First-principles data

- Nb₂MnCoSi₂ (#189): r2SCAN meta-GGA net spin moment 0.14 Bohr magnetons per atom
- MgZrSe3 (Imma): r2SCAN+rVV10 heat of formation -1.49 eV per atom